Simulation summary

- CdBeTe2 (P-42c, #112): r2SCAN+rVV10 shear modulus μ 23 GPa, E-modulus 60 GPa
- CaYGaGeO6 (P21): r2SCAN+rVV10 shear modulus μ 102 GPa, E-modulus 261 GPa
- Cs2AsSe2 (C2/m, #12): r2SCAN+rVV10 shear modulus μ 6 GPa, E-modulus 16 GPa
- CuS4O13 (P2_1/c, #14): r2SCAN+U+rVV10 shear modulus μ 14 GPa, E-modulus 33 GPa
- CoSe2 (Pbcn, #60): DFT (r2SCAN) shear modulus μ 56 GPa, E-modulus 142 GPa
- In3SbSe3 (P3m1, #156): r2SCAN+rVV10 shear modulus μ 14 GPa, E-modulus 37 GPa
- ScHf5Pd16Si7 (I4mm): DFT (r2SCAN) shear modulus μ 74 GPa, E-modulus 197 GPa
- GaSn3I5Cl4 (P-3, #147): DFT (r2SCAN) shear modulus μ 4 GPa, E-modulus 10 GPa
- Sc3HfN4 (Pm-3m, #221): DFT (r2SCAN) shear modulus μ 184 GPa, E-modulus 437 GPa
- CaMg7Ni2O10 (C2/m): DFT (r2SCAN) shear modulus μ 120 GPa, E-modulus 289 GPa
- CsCa2Cl5 (P-1, #2): r2SCAN+rVV10 shear modulus μ 5 GPa, E-modulus 14 GPa
- FeNi2Zn (P4/mmm, #123): DFT (r2SCAN) shear modulus μ 64 GPa, E-modulus 172 GPa
- Zr4Nb2C5As (P63/mmc): DFT (r2SCAN) shear modulus μ 155 GPa, E-modulus 379 GPa
- V5S9 (C2/m, #12): DFT (r2SCAN) shear modulus μ 35 GPa, E-modulus 85 GPa
- Zr3C2N (P4/nmm, #129): DFT (r2SCAN) shear modulus μ 178 GPa, E-modulus 428 GPa
- PrNiGa (Pnma, #62): DFT (r2SCAN) shear modulus μ 30 GPa, E-modulus 81 GPa
- MgZr7Al6 (P-6m2, #187): DFT (r2SCAN) shear modulus μ 78 GPa, E-modulus 188 GPa
- HoErWB6 (P6mm): r2SCAN+rVV10 shear modulus μ 208 GPa, E-modulus 477 GPa
- Ti25Mo5N29 (P4/m, #83): DFT (r2SCAN) shear modulus μ 185 GPa, E-modulus 460 GPa
- Zr6RuSb2 (P-62m, #189): DFT (r2SCAN) shear modulus μ 61 GPa, E-modulus 156 GPa
- In2SbSe2 (R-3m, #166): r2SCAN+rVV10 shear modulus μ 14 GPa, E-modulus 36 GPa
- Cs3HgCl5 (I4/mcm, #140): r2SCAN+rVV10 shear modulus μ 8 GPa, E-modulus 20 GPa
- Mg5Zn14AlO(OH)20F19 (P1, #1): DFT (r2SCAN) shear modulus μ 48 GPa, E-modulus 126 GPa
- Cu2ZnSiSeS3 (Cm, #8): DFT (r2SCAN) shear modulus μ 36 GPa, E-modulus 96 GPa
- BaB2S (P4/mmm, #123): DFT (r2SCAN) shear modulus μ 41 GPa, E-modulus 102 GPa
- MgO2 (Pnnm, #58): r2SCAN+rVV10 shear modulus μ 85 GPa, E-modulus 214 GPa
- Y2AgPO2 (P6_3/mmc, #194): DFT (r2SCAN) shear modulus μ 45 GPa, E-modulus 119 GPa
- TiTcO4 (P-42_1m, #113): DFT (r2SCAN) shear modulus μ 104 GPa, E-modulus 272 GPa
- Ba3Zr2O7 (I4/mmm, #139): DFT (r2SCAN) shear modulus μ 70 GPa, E-modulus 179 GPa
- Cs3Ta2As4O12I (R-3, #148): DFT (r2SCAN) shear modulus μ 17 GPa, E-modulus 42 GPa
- K5AgPb3I12 (Pm, #6): DFT (r2SCAN) shear modulus μ 4 GPa, E-modulus 9 GPa
- LiCuZn4 (Amm2, #38): DFT (PBEsol) shear modulus μ 43 GPa, E-modulus 112 GPa